{"formula": "OH-terminated amorphous HfO2 (6.7 OH nm⁻²)", "case": "tris(cyclopentadienyl)lanthanum adsorbed on a full inhibitor layer of aniline (bound by aniline + OH* → C6H6N* + H2O; 4.2 per nm²), lateral cell area: 1.19 nm²", "xc": "transition-state theory on r2SCAN+rVV10", "remark": "not checked against measurements; one patch of a glass that a learned potential made; with estimated vibrations", "Arrhenius activation energy of molecular desorption (250 °C) [eV]": 0.84, "log10 of the prefactor of molecular desorption in s⁻¹ (250 °C)": 17.6, "log10 of the rate constant of molecular desorption in s⁻¹ (150 °C)": 7.6, "log10 of the rate constant of molecular desorption in s⁻¹ (250 °C)": 9.5, "log10 of the rate constant of molecular desorption in s⁻¹ (350 °C)": 10.8}
{"formula": "bare Ru(0001)", "case": "bis(hexafluoroacetylacetonato)copper adsorbed, 1.57 nm² cell", "xc": "transition-state theory on rev-vdW-DF2//r2SCAN+rVV10", "remark": "this method missed its lab check on desorption; crowded by its periodic images; the adsorbed molecule has a nearly broken bond", "Arrhenius activation energy of molecular desorption (250 °C) [eV]": 4.73, "log10 of the rate constant of molecular desorption in s⁻¹ (150 °C)": -34.7, "log10 of the rate constant of molecular desorption in s⁻¹ (250 °C)": -23.9, "log10 of the rate constant of molecular desorption in s⁻¹ (350 °C)": -16.6, "log10 of the rate constant of molecular desorption in s⁻¹ (450 °C)": -11.4}
{"formula": "bare TiN(100)", "case": "MoCl5 adsorbed on a full inhibitor layer of butylamine (bound by BuNH2 → C4H10N* + ½ H2; 5.6 per nm²), less one molecule per cell,, 1.78 nm² cell", "xc": "transition-state theory on r2SCAN+rVV10", "remark": "not checked against measurements; with estimated vibrations", "Arrhenius activation energy of molecular desorption (400 °C) [eV]": 3.55, "log10 of the prefactor of molecular desorption in s⁻¹ (400 °C)": 19.3, "log10 of the rate constant of molecular desorption in s⁻¹ (250 °C)": -15.0, "log10 of the rate constant of molecular desorption in s⁻¹ (400 °C)": -7.3, "log10 of the rate constant of molecular desorption in s⁻¹ (550 °C)": -2.5}